Computed values

CaMgSe$_{2}$ [R$\bar{3}$m, No. 166] was studied in DFT (r2SCAN), where its hole mass (harmonic mean over directions) equals 0.437 m_e.
Within r²SCAN+D3(BJ), CaCu4In [F-43m] (+0.75% uniaxial strain along [001]) is found to have a calculated band gap of 0.00 eV.
Within DFT (r2SCAN), Zn$_{2}$SeTe [P3m1, No. 156] (at 2 GPa) is found to have a volume of 24.8 Å³/atom.
Within optB88-vdW, Sc2SnSe4 [C2/m] (remark: doubtful: the gap is so narrow that the bands may be inverted) is found to have a mean electron mass of 0.38 m_e.
Within hybrid DFT (HSE06), MgSbSe$_{2}$I [C2/m, No. 12] (-0.8% uniaxial strain along [100]) is found to have a calculated smallest direct gap of 1.903 eV.
Within DFT-PBEsol, Nb$_{9}$Fe$_{2}$Ru [C2/m, No. 12] is found to have a density of states within about 0.4 eV of the Fermi level of 0.801 states/eV per atom.
Within DFT-PBEsol, Si3C [Pmn21] (-0.5% biaxial strain in the (100) plane) (remark: doubtful) is found to have an electron-phonon coupling constant λ of 0.335 and an electrons' mean free path at 300 K of 10.81 nm.
Within GAM, Ga$_{2}$AsSb [P3m1, No. 156] (remark: without LO-TO splitting) is found to have a top optical phonon of 230 cm-1.